DFT results

Compound  Space group  System  Theory  Remark  Result
surface reaction CH3C(CH)O_ads → CH3CCH_ads + O_ads on RhAl(110), Al/Rh termination  -  -  harmonic transition-state theory on rev-vdW-DF2  this method missed its lab check on barriers  log10 k_fwd (s⁻¹) at 200 °C 5.0; log10 k_fwd (s⁻¹) at 300 °C 6.4; log10 k_fwd (s⁻¹) at 400 °C 7.4; log10(k_rev/s⁻¹) at 300 °C, per site at unit coverages 0.7
OH-terminated m-ZrO2(-111) (4.5 bridging OH nm⁻²)  -  Cl atom (bonded to Zr of the surface; accepting an H bond from O; one of 2 alike) of reacted SiH2Cl2 (split into SiH2 (on O) and 2 × Cl (on Zr)), surface coverage 0.75 nm⁻²  HSE06 ΔSCF on r2SCAN+rVV10 geometries  its lab check passed, but had no case like this; other products may be lower  BE(Cl 2p3/2) relative to E_vac of the surface prior to adsorption (single-line experimental calibration) 202.24 eV
acetic acid adsorbed on bare hexagonal La2O3(0001)  -  molecular adsorbate, areal density 0.83 nm⁻²  rev-vdW-DF2//r2SCAN+rVV10  at best metastable, as a reacted form is lower in r2SCAN+rVV10  adsorption energy, defined as E(adsorbate/surface) − E(surface) − E(free adsorbate) -0.79 eV
MoAl5  R-3c  antisite mixing between the sublattices, S_LRO = 0.74, versus 1 for the ordered crystal and 0 for random site occupancy, static ions, orientational average  r2SCAN + Kubo-Greenwood on PBEsol geometries  not checked against measurements  residual resistivity ρ0 227 μΩ-cm
the gas-phase protolysis Ir(acac)(CO)2 + N2H4 → Ir(NH2NH)(CO)2 + Hacac  -  Hacac: acetylacetone (enol), acac: acetylacetonate  transition-state theory with Eckart tunneling on r2SCAN-D4//ωB97X-D3(BJ)  the same calculation in ωB97M-V missed its lab check on rates  common logarithm of the high-pressure limiting rate coefficient in cm³ molecule⁻¹ s⁻¹ at 100 °C -25.3; common logarithm of the high-pressure limiting rate coefficient in cm³ molecule⁻¹ s⁻¹ at 200 °C -23.0; common logarithm of the high-pressure limiting rate coefficient in cm³ molecule⁻¹ s⁻¹ at 300 °C -21.4; common logarithm of the high-pressure limiting rate coefficient in cm³ molecule⁻¹ s⁻¹ at 400 °C -20.3
IGZO (ZnInGaO4)  R3m  Fe_{i}, modeled as ordered, 1 x 10^20 defects per cm^3 of charge +3 and 5 unpaired spins, ignoring phonon scattering by free carriers, mean over all directions  HSE06 (partly with r2SCAN force constants) + T-matrix and Boltzmann transport  the same calculation in r2SCAN missed its lab check on dopants that give free carriers; the defect's scattering is probably a little low; leaves out scattering by the defect's spin or reorientation; the real, disordered material conducts heat much less well  lattice thermal conductivity at room temperature with a boundary scattering length of 20 nm 4.26 W/(m·K); lattice thermal conductivity at room temperature with a boundary scattering length of 100 nm 6.50 W/(m·K); lattice thermal conductivity at room temperature with a boundary scattering length of 1000 nm 10.6 W/(m·K)
SiO2-covered Ge(001)  -  O atom (bonded to 1 Si at 1.60 Å and 1 Ge at 1.76 Å with an angle of 149°; 0.4 Å into the amorphous SiO2 from the interface) in a stack  PBEsol ΔSCF on HSE06 geometries  atoms' shifts narrowly missed their lab check; one small model of the interface  O 1s core-level shift with respect to the mean binding energy in the a-SiO2 interior -1.15 eV; O 1s binding-energy shift in the initial-state approximation, referenced to the mean line inside the amorphous SiO2 layer 0.00 eV; O 1s final-state shift vs. the mean BE inside the a-SiO2 layer -1.15 eV
alpha-cristobalite SiO2 (101) surface carrying 4.9 × 10¹⁴ single silanols/cm²  -  band of the antisymmetric C-H stretch of CH3 bonded to N (the 2nd highest in wavenumber of 3 such; one mode per cell) at the reacting site after the step O-H* + Mo(NtBu)2(NMe2)2 → O-Mo(NtBu)2(NMe2)* + HNMe2, 1.6 nm² per periodic cell  r2SCAN+rVV10  such values missed their lab check in r2SCAN+rVV10; the product may have lower forms  vibrational frequency in the harmonic approximation 3079 1/cm; anharmonic frequency (Morse estimate) 2944 1/cm; harmonic frequency ω of the deuterated analog (D for H) 2281 1/cm
In-substituted Ga0.75Sc0.25N in the zinc blende structure, with an In cation site fraction of 4.17%  -  stress-free, Ga34Sc12In2N48 SQS supercell, one configuration  PBEsol  not checked against measurements  unit-cell dimension a 4.605 angstrom
anion dissociation (SiFClBr2⁻ → SiFClBr + Br⁻, gas phase)  -  -  ωB97M-V//ωB97X-D3(BJ)  not checked against measurements  ΔE_diss(0 K) 1.72 eV
amorphous HfO2 with 6.7 OH/nm²  -  reaction O-H* + Hf(NMe2)4 → O-Hf(NMe2)3* + HNMe2 (Hf(NMe2)4 = tetrakis(dimethylamido)hafnium) at a full inhibitor layer of trichloro(propyl)silane (bound by Si(nPr)Cl3 + H* → SiC3H7Cl2* + HCl; 2.5 per nm²), in-plane cell area 1.19 nm²  r2SCAN+rVV10  not checked against measurements; a surface atom is drawn up, over an unknown barrier; one patch of a glass that a learned potential made; other bonds change too; the separated products may be too high  reaction energy from the separated reactants to the separated products -1.42 eV
the fourth intermediate in the aqueous cleavage of the Ta-O bond of TaO(OH)2-OTaO(OH)2 (a cluster model of Ta2O5) by two HF  -  3 further explicit waters, etchant at 1 mol/L, its parts already together, a path on which the metal first binds the new group; at this point: with the bond whole and a new group other than water on the metal  ωB97M-V/SMD//B3LYP-D4  -  Wiberg bond order between the central Ta and the leaving O 0.46; IAO-derived charge of the tantalum center 2.07 e; partial charge on the leaving oxygen from intrinsic atomic orbital analysis -0.81 e
isolated slab with 4 metal-atom layers built from bulk P21/c Hf0.5Zr0.5O2 in the (111) orientation  -  alternating Hf/Zr atomic layers, clean surfaces  HSE06 on r2SCAN+rVV10 geometries  not checked against measurements  surface energy per unit area (mean of both faces) 1.3 J/m2; ΔE vs. bulk monoclinic (P21/c) 495.3 meV per cation; magnitude of the vacuum-level step across the film 0.02 eV
diamond cubic Si  Fd-3m  Al on Si's site next to Zn on Si's site, charge 0, spin 1/2, about Cs symmetry, nucleus: Al with 3 Si at 2.40 to 2.41 Å and 1 Zn at 2.88 Å, part of the defect, 4.02 Å from the atom with the most spin  r2SCAN on HSE06 geometries  the cell is far too small for this state  ²⁷Al nuclear quadrupole coupling constant (NQCC) 26.3 MHz; spin density integrated over the atom's Voronoi cell 0.011 electrons
moly disilicide (MoSi2)  I4/mmm  Al substituting for Si at the (110) stacking fault, R = 1/4[1-11]  r2SCAN  not checked against measurements  segregation energy at the site closest to the fault plane (negative = bound) -0.121 eV
otherwise H-covered (000-1) surface of 4H-SiC  -  reaction C2H4(g) → C2H4* (addition to dangling bonds; one C atom bonds to each site) at two neighbouring top atoms (bare C and bare C), in-plane supercell area 0.98 nm²  r2SCAN+rVV10  -  zero-point vibrational contribution to the energy of reaction, with the separated reactants as the zero of energy and the product as the final state 0.18 eV